DFT-PBEsol predicts that the point defect Mg_Ti (14-fold site) in tetragonal RuTi3 in P4/mmm, no. 123 (1 out of 24) has a substitutional energy of 0.7 eV.
optPBE-vdW predicts that the point defect Si_Al in tetragonal AlAu in I4/mcm, no. 140 (1 out of 16) (remark: doubtful: it includes the strain energy of another functional's geometry) has a substitutional energy of 0.8 eV.
optB88-vdW predicts that the point defect Hg_Zn in hexagonal GaHf4N2Zn in P-6m2, no. 187 (1 out of 4) (remark: doubtful: it includes the strain energy of another functional's geometry) has a substitutional energy of 0.0 eV.
PBEsol+D3 predicts that the point defect Te_S (site 7 of 7) in monoclinic Mg3Pb5S7Se in Cm, no. 8 (1 out of 21) (remark: doubtful: it includes the strain energy of another functional's geometry) has a substitutional energy of 1.2 eV.
DFT-r2SCAN predicts that the point defect Bi_Sn in triclinic O3SnTi in P-1, no. 2 (1 out of 6) has a substitutional energy of 1.7 eV.
r2SCAN+D3(BJ) gives the point defect Sb_Ti in 1T-Te2Ti (1 out of 9) a substitutional energy of 2.8 eV.
DFT-r2SCAN predicts that the point defect Bi_Ge (next to 2 Ge and 2 Sn) in monoclinic ordered Sn0.5Ge0.5 in Cm, no. 8 (1 out of 18) has a substitutional energy of 0.5 eV.
DFT-PBEsol predicts that Bi substituting for Te (site 4 of 4) in Zn2SeTe in P3m1 (1 in 12) has a substitutional energy of 1.8 eV.
DFT-HSE06 predicts that the point defect Sb_Se in rhombohedral ordered PbS0.125Se0.375Te0.5 in R-3m, no. 166 (1 out of 6) (remark: doubtful: it includes the strain energy of another functional's geometry) has a substitutional energy of 2.0 eV.
PET-OMat-S (machine-learned potential) predicts that the point defect Cr_W in trigonal Mo3N5TaW in P3m1, no. 156 (1 out of 4) has a substitutional energy of -0.8 eV.
SG4 predicts that the point defect Al_Zn in triclinic AsIn3Te4Zn in P1, no. 1 (1 out of 4) (remark: doubtful: it includes the strain energy of another functional's geometry) has a substitutional energy of 0.5 eV.
DFT-PBEsol predicts that the point defect Ni_Ru in hexagonal Co3MoRu3W in P-6m2, no. 187 (1 out of 9) has a substitutional energy of -0.2 eV.